compound & space group & system & functional & remark & result \\
\hline
orthorhombic Ga$_{2}$BeO$_{4}$ & #62 & temperature: 300 & Boltzmann equation in PET-OMat, on a structure that the potential relaxed and DFT didn't & - & average lattice thermal conductivity at 300 K from the Boltzmann transport equation with a machine-learned potential 8.00 W/(m·K); maximum directional lattice thermal conductivity κ$_{lat}$ at T = 300 K (BTE with MLIP force constants) 10.27 W/(m·K); phonon thermal conductivity κ$_{ph}$ in the direction where it is lowest, from the Boltzmann equation with an ML potential at 300 K 5.39 W/(m·K); ratio of largest to smallest principal lattice thermal conductivity at 300 K from the phonon Boltzmann equation with a machine-learnt potential 1.91; isotopically pure mean κ$_{L}$ at 300 K (MLIP, BTE) 8.05 W/(m·K); mean relative phonon linewidth at 300 K (BTE, machine-learning potential) 1.80 % \\
tetragonal V$_{2}$YLaO$_{8}$ & #119 & temperature: 300 & Boltzmann equation in PET-MAD, on a structure that the potential relaxed and DFT didn't & - & average lattice thermal conductivity at 300 K from the Boltzmann transport equation with a machine-learned potential 4.87 W/(m·K); maximum directional lattice thermal conductivity κ$_{lat}$ at T = 300 K (BTE with MLIP force constants) 6.30 W/(m·K); phonon thermal conductivity κ$_{ph}$ in the direction where it is lowest, from the Boltzmann equation with an ML potential at 300 K 4.16 W/(m·K); ratio of largest to smallest principal lattice thermal conductivity at 300 K from the phonon Boltzmann equation with a machine-learnt potential 1.52; isotopically pure mean κ$_{L}$ at 300 K (MLIP, BTE) 4.88 W/(m·K); mean relative phonon linewidth at 300 K (BTE, machine-learning potential) 3.25 % \\
monoclinic Pd$_{2}$Ac$_{5}$O$_{12}$ & #12 & temperature: 300 & Boltzmann equation in PET-OMat, on a structure that the potential relaxed and DFT didn't & without scattering by electrons or spins & average lattice thermal conductivity at 300 K from the Boltzmann transport equation with a machine-learned potential 6.09 W/(m·K); maximum directional lattice thermal conductivity κ$_{lat}$ at T = 300 K (BTE with MLIP force constants) 8.55 W/(m·K); phonon thermal conductivity κ$_{ph}$ in the direction where it is lowest, from the Boltzmann equation with an ML potential at 300 K 4.19 W/(m·K); ratio of largest to smallest principal lattice thermal conductivity at 300 K from the phonon Boltzmann equation with a machine-learnt potential 2.04; isotopically pure mean κ$_{L}$ at 300 K (MLIP, BTE) 6.17 W/(m·K); κ$_{L}$ along a at 300 K (MLIP, BTE) 5.37 W/(m·K) \\
rhombohedral ordered CaTe$_{0.25}$Se$_{0.75}$ & #160 & temperature: 300, grain: 20 & Boltzmann equation in PET-MAD, on a structure that the potential relaxed and DFT didn't & - & average lattice thermal conductivity at 300 K from the Boltzmann transport equation with a machine-learned potential 3.73 W/(m·K); maximum directional lattice thermal conductivity κ$_{lat}$ at T = 300 K (BTE with MLIP force constants) 4.58 W/(m·K); phonon thermal conductivity κ$_{ph}$ in the direction where it is lowest, from the Boltzmann equation with an ML potential at 300 K 2.02 W/(m·K); ratio of largest to smallest principal lattice thermal conductivity at 300 K from the phonon Boltzmann equation with a machine-learnt potential 2.26; isotopically pure mean κ$_{L}$ at 300 K (MLIP, BTE) 3.82 W/(m·K); mean relative phonon linewidth at 300 K (BTE, machine-learning potential) 1.35 % \\